{"compound": "bare Ru(0001)", "system": "reaction [C5H6O2]H* + Ru(EtCp)2 → [C5H6O2]Ru(EtCp)* + EtCpH (Ru(EtCp)2 = bis(ethylcyclopentadienyl)ruthenium) at a full inhibitor layer of acetylacetone (enol) (bound by Hacac → C5H7O2* + ½ H2; 2.5 per nm²), 1.57 nm² cell", "method": "rev-vdW-DF2//r2SCAN+rVV10", "remark": "not checked against measurements", "ETS relative to the separated reactants [eV]": 1.97, "activation barrier from the adsorbed state [eV]": 2.81, "ΔE_rxn (separated reactants → adsorbed products) [eV]": 0.89, "ΔE, separated reactants → separated products [eV]": 2.26}
{"compound": "amorphous SiO2 with 4.1 OH per nm²", "system": "reaction Ru(tmm)(CO)3 → Ru(tmm)(CO)2* + CO (Ru(tmm)(CO)3 = tricarbonyl(trimethylenemethane)ruthenium) at a full inhibitor layer of trimethoxy(phenyl)silane (bound by SiPh(OMe)3 + H* → SiC8H11O2* + CH4O; 2.1 per nm²), less one molecule per cell,, 1.45 nm² cell", "method": "ωB97M-V//r2SCAN+rVV10", "remark": "not checked against measurements; an unconfirmed saddle; one patch of a glass that a learned potential made; the reference layer relaxed to a lower form; the slab has a lower form", "ETS relative to the separated reactants [eV]": 0.85, "activation barrier from the adsorbed state [eV]": 1.68, "TS energy on the inhibited surface relative to that on the uninhibited surface, each at its best site [eV]": 0.01}